Simulation summary

[DFT (r2SCAN)] CrFe₂Ir (space group #139): N(E_F) with SOC = 0.82 per eV per atom, binding energy per atom relative to free atoms (SOC included) = 4.85 eV atom⁻¹
[DFT (r2SCAN)] Ca₃Pt₄Si₄ (space group #71): N(E_F) with SOC = 0.38 per eV per atom, binding energy per atom relative to free atoms (SOC included) = 5.14 eV atom⁻¹
[DFT (r2SCAN)] La₅Pb₃C (space group #193): N(E_F) with SOC = 0.90 per eV per atom
[r2SCAN+rVV10] Tl₂CuI₂Cl₂ (space group #139): N(E_F) with SOC = 0.26 per eV per atom